DFT results

When a substitutional Zn impurity at the Ga site in ordered Ga0.75Al0.25P (P-43m) is calculated with a hydrogen-like model (on r2SCAN's band mass) (remark: a hydrogen-like estimate), the trap depth of the deepest defect level, relative to the nearest band edge is 0.08 eV and the EA − EV is 0.08 eV.